r2SCAN gives La3Fe2Sn4 [C2/m, No. 12] (remark: metallic, and in good metals electrons carry most of the heat) a K/G of 2.05, a speed of sound (longitudinal) of 3.89 km/s, a speed of sound (transverse waves) of 2.11 km/s, a Debye velocity of 2.36 km/s, a θD of 236 K and a minimum phonon thermal conductivity of 0.51 W/m-K.
r2SCAN gives Ca3Ag2Al [P4/mmm, No. 123] (remark: metallic, and in good metals electrons carry most of the heat) a K/G of 1.83, a speed of sound (longitudinal) of 4.18 km/s, a speed of sound (transverse waves) of 2.35 km/s, a Debye velocity of 2.61 km/s, a θD of 265 K and a minimum phonon thermal conductivity of 0.57 W/m-K.